DFT results

DFT (LDA) predicts that a neutral vanadium antisite on the cobalt site in A15 CoV$_3$ (32-atom cell) has a N(E) within ~0.4 eV of E$_F$ of 0.987 states/eV per atom.
DFT-PBEsol predicts that the (010) W$_3$GeSi$_5$ surface (#8) (6.8 Å film) has a work function φ of 4.41 eV.